* RbCuAsCl6 in C2: r2SCAN+U+rVV10 field gradient Vzz (Rb) -2.52 ×10²¹ V/m², field gradient's asymmetry (Rb) 0.04, quadrupole coupling size (Rb) 8.13 MHz, highest NQR line (Rb) 4.07 MHz, field gradient Vzz (Cu) 17.2 ×10²¹ V/m², field gradient's asymmetry (Cu) 0.30
* monoclinic potassium silver lead bromide (K₂AgPbBr₆) in P2₁/c, No. 14: r2SCAN+rVV10 field gradient Vzz (Pb) 2.88 ×10²¹ V/m², field gradient's asymmetry (Pb) 0.35